Simulation summary

diphosphorus triselenide [P-3m1] was studied in PBEsol+D3(BJ), where its lowest Γ-point phonon frequency excluding acoustic modes (imaginary reported as negative) equals 96.28 1/cm. Within HSE06+D3(BJ), MnRhO4 [P21] (remark: doubtful) is found to have a total magnetic moment per atom of 0.33 μB per atom.